DFT results

GGA-PBEsol predicts that a gallium substitutional on zinc (GaZn) (next to 2 Cu and 10 Zn) in Zn$_{8}$Cu (space group I4/mmm, tetragonal) (sublattice concentration 1/24) has an energy of substitution of 0.13 eV.
r²SCAN gives a chlorine substitutional on selenium (ClSe) (site 4 of 10) in Nb$_{3}$Se$_{5}$ (space group P1, triclinic) (sublattice concentration 1/30) an energy of substitution of 0.37 eV.
HSE gives a copper substitutional on manganese (CuMn) in Cu2Sb-type manganese aluminum germanide (space group P4/nmm, tetragonal) (sublattice concentration 1/8) (remark: doubtful) an energy of substitution of 0.18 eV.
PET-OMAD-S (machine-learned potential) predicts that a tellurium substitutional on sulfur (TeS) in In$_{2}$NbTa$_{2}$S$_{6}$ (space group C2, monoclinic) (sublattice concentration 1/18) has an energy of substitution of 1.45 eV.
HSE gives an arsenic substitutional on selenium (AsSe) in ordered Hg$_{0.5}$Zn$_{0.5}$Se (space group P-4m2, tetragonal) (sublattice concentration 1/16) (remark: doubtful: it includes the strain energy of another functional's geometry) an energy of substitution of 1.99 eV.
SevenNet-0 (machine-learned potential) gives Nb substituting for W (site 1 of 3) in W3MoS5Te3 (space group P3m1) (1 in 9) (remark: doubtful: it includes the strain energy of another functional's geometry) an energy of substitution of -0.67 eV.
GGA-PBEsol gives a rhodium substitutional on cobalt (RhCo) (16-fold site) in Co$_{5}$Hf (space group F-43m, cubic) (sublattice concentration 1/20) an energy of substitution of -0.66 eV.
r²SCAN predicts that a gallium substitutional on tin (GaSn) in ZnSnMg$_{2}$O$_{4}$ (space group Pm, monoclinic) (sublattice concentration 1/4) has an energy of substitution of -0.13 eV.
r²SCAN gives a gold substitutional on zinc (AuZn) in Zn$_{2}$IrSr (space group P6$_{3}$/mmc, hexagonal) (sublattice concentration 1/16) an energy of substitution of 0.06 eV.
PET-MAD-S 1.6 (machine-learned potential) predicts that a zinc substitutional on aluminum (ZnAl) in AlIr$_{7}$ (space group Fm-3m, cubic) (sublattice concentration 1/4) has an energy of substitution of 1.38 eV.
HSE predicts that V substituting for Sc (site 1 of 2) in Sc3Te4 (space group Cmmm) (1 in 12) has an energy of substitution of 1.11 eV.
HSE gives Ag substituting for Hg (site 2 of 5) in Hg5ZnS6 (space group P3m1) (1 in 20) (remark: doubtful: it includes the strain energy of another functional's geometry) an energy of substitution of 1.10 eV.
HSE gives Pb substituting for Mo (next to 4 Nb and 4 Ta) in TaNb3Mo4 (space group Pmmm) (1 in 16) (remark: doubtful: it includes the strain energy of another functional's geometry) an energy of substitution of 1.32 eV.
r2SCAN+SOC predicts that a mercury substitutional on gallium (HgGa) in Ga$_{4}$Pt$_{4}$Ca$_{3}$ (space group I-42m, tetragonal) (sublattice concentration 1/12) (remark: doubtful: it includes the strain energy of another functional's geometry) has an energy of substitution of 1.20 eV.
r²SCAN predicts that a bismuth substitutional on antimony (BiSb) (next to 4 Ca and 8 Sb) in calcium diantimonide (space group Fddd, orthorhombic) (sublattice concentration 1/16) (remark: doubtful: it includes the strain energy of another functional's geometry) has an energy of substitution of 0.10 eV.
r²SCAN gives Hf substituting for Ti in Ti2Ni3Si4 (space group P21/c) (1 in 8) an energy of substitution of -0.16 eV.
LDA gives a copper substitutional on antimony (CuSb) (next to 3 Se and 3 Te) in Sb$_{2}$Se$_{2}$Te (space group R3m, rhombohedral) (sublattice concentration 1/14) (remark: doubtful: it includes the strain energy of another functional's geometry) an energy of substitution of 1.31 eV.
LDA gives a lead substitutional on lithium (PbLi) in Li$_{3}$Mg (space group Pm-3m, cubic) (sublattice concentration 1/24) (remark: doubtful) an energy of substitution of -1.19 eV.
PET-OMAD-S (machine-learned potential) gives a phosphorus substitutional on sulfur (PS) (site 3 of 3) in ordered PbS$_{0.75}$Se$_{0.25}$ (space group Cmmm, orthorhombic) (sublattice concentration 1/12) an energy of substitution of 1.48 eV.
r²SCAN gives a manganese substitutional on vanadium (Mn$_{V}$) in V$_{4}$NbZr (space group F-43m, cubic) (sublattice concentration 1/16) an energy of substitution of -0.66 eV.
GGA-PBEsol predicts that a tantalum substitutional on niobium (TaNb) in NbYSi (space group P4/nmm, tetragonal) (sublattice concentration 1/8) has an energy of substitution of 0.10 eV.
SCAN+rVV10 predicts that an antimony substitutional on tin (SbSn) in SnBiAgS$_{4}$ (space group Imma, orthorhombic) (sublattice concentration 1/4) (remark: doubtful: it includes the strain energy of another functional's geometry) has an energy of substitution of 0.97 eV.
r2SCAN+rVV10 predicts that a cobalt substitutional on magnesium (CoMg) in pyrite-type magnesium peroxide (sublattice concentration 1/16) has an energy of substitution of 3.59 eV.
PBEsol+D3(BJ) predicts that a silicon substitutional on oxygen (SiO) in rhombohedral cadmium metastannate (sublattice concentration 1/24) (remark: doubtful: it includes the strain energy of another functional's geometry) has an energy of substitution of 5.32 eV.